Calculations on Al_6 cluster adsorbed on Cu(100) (unreacted with the surface) with RPBE (remark: the same calculation in r2SCAN+rVV10 missed its lab check; a larger cell may hold a lower, longer shape) yield an energy of the heaped or upright form less the flat-lying form of 0.45 eV.